Computed values

molybdenum borocarbide [Cmcm, orthorhombic], Si substituting for C, 1 of 8 replaced
functional: DFT (r2SCAN)
density of states within about 0.4 eV of the Fermi level: 0.374 states/eV per atom

ZrRu2Si2, film, in (100) orientation,, ~8 Å thick, indexed on the ordered crystal's axes, outermost Ru replaced by Co
functional: hybrid DFT (HSE06)
calculated band gap: 0.00 eV

SnPtSe4 [P-3m1, trigonal], Bi substituting for Se (site 4 of 4), 1 of 24 replaced
functional: rVV10
density of states within about 0.4 eV of the Fermi level: 0.318 states/eV per atom

Ba2LaNbO6 [P21/c, monoclinic], neutral Nb-on-La antisite defect, relative to the pure elements, supercell of 40 atoms
functional: GAM
remark: doubtful: it includes the strain energy of another functional's geometry
defect formation energy: 3.05 eV

Zr2Sn [I4/mmm, tetragonal], (101) slab, 13.8 Å thick layer
functional: DFT (r2SCAN)
mean distance to the nearest neighbour: 2.995 Å
distance between the film's outermost nuclei: 11.97 Å
shortest distance between two atoms: 2.897 Å

Ti3TaPt2Al6 [Imm2, orthorhombic], neutral Ti-site vacancy (next to 10 Al and 2 Ti), 24-atom supercell
functional: DFT (r2SCAN)
remark: doubtful: the average over energy may be far from the value at the Fermi level itself, and can even change the other way
density of states within about 0.4 eV of the Fermi level: 0.639 states/eV per atom

Mg3BN3 [P4/mmm], (110) surface, 10.9 Å film
functional: mTASK
electron affinity: 0.92 eV

lead germanate [P3, trigonal]
functional: hybrid DFT (HSE06)
calculated widest gap near the Fermi level: 3.549 eV
calculated gap between filled and empty levels: 3.549 eV
observed: band gap 3.2 eV (single crystal, approximate)

Co3Si [P63/mmc, hexagonal]
functional: DFT (r2SCAN)
remark: doubtful: the cells may be in different spin or electronic states, so their differences needn't come from the stated change
density of states within about 0.4 eV of the Fermi level: 1.062 states/eV per atom

IrRh2In3, film, in (010) orientation,, around 13 Å thick, {110} surface in the parent cubic setting
functional: DFT (r2SCAN)
density of states within about 0.2 eV of the Fermi level: 0.496 states/eV per atom

MoPAs [C2/m, monoclinic], neutral As-site vacancy, 36-atom supercell
functional: r²SCAN-L
density of states within about 0.4 eV of the Fermi level: 0.414 states/eV per atom

Mg6SSe5 [C2/m, monoclinic]
functional: hybrid DFT (HSE06)
lattice constant a: 6.641 Å
lattice constant b: 11.50 Å
lattice constant c: 6.638 Å
density: 3.979 g/cm³
mean distance to the nearest neighbour: 2.674 Å
β of the conventional cell: 109.5 °

ZnGePAs [Cc, monoclinic], (010) slab, 15.7 Å thick layer
functional: DFT (r2SCAN)
surface energy: 0.79 J/m²

In2GaP2As [Cm], (010) surface, 6.1 Å film
functional: hybrid DFT (HSE06)
calculated smallest direct gap: 1.565 eV

Pd7Ag2, film, in (10-11) orientation,, ~11 Å slab cut parallel to {311} of the cubic parent structure, with Li occupying the outermost Ag sites
functional: DFT (PBEsol)
work function: 4.45 eV

RuAl2 [I4/mmm, tetragonal], Ag substituting for Al, 1 of 18 replaced
functional: hybrid DFT (HSE06)
calculated gap between filled and empty levels: 0.000 eV

Al7P6As [R3m, rhombohedral], neutral As-on-Al antisite defect (site 4 of 7), 56-atom supercell
functional: hybrid DFT (HSE06)
remark: doubtful
calculated widest gap near the Fermi level: 0.341 eV

Mo6PtNi [P4/mmm], V substituting for Mo (next to 8 Mo and 4 Ni), 1 in 24
functional: hybrid DFT (HSE06)
density of states within about 0.4 eV of the Fermi level: 0.714 states/eV per atom

Sn2BiTaO6 [R3], Al substituting for Sn (site 2 of 2), 1 in 8
functional: hybrid DFT (HSE06)
calculated widest gap near the Fermi level: 2.637 eV
calculated gap between filled and empty levels: 0.000 eV

Ta2ReS5Se [Cm]
functional: r²SCAN+D3(BJ)
lattice constant a: 5.666 Å
lattice constant b: 9.772 Å
lattice constant c: 6.432 Å

RuFeTe4 [P2/m, monoclinic], Bi substituting for Te (3-fold site), 1 of 16 replaced
functional: hybrid DFT (HSE06)
substitution energy: 1.33 eV

TaTi2Mo5 [Fmmm, orthorhombic]
functional: DFT (PBEsol)
volume: 15.5 Å³ per atom

MgTaRh2 [P4/mmm, tetragonal], (110) slab, 10.7 Å thick layer
functional: rev-vdW-DF2
work function: 4.64 eV

Ti5Fe4Ga [P4/mmm, tetragonal], neutral Fe-on-Ti antisite defect (site 3 of 3), 40-atom supercell
functional: DFT (PBEsol)
mean outward shift of the defect site's first shell of neighbours: -0.046 Å
largest shift of a host atom: 0.112 Å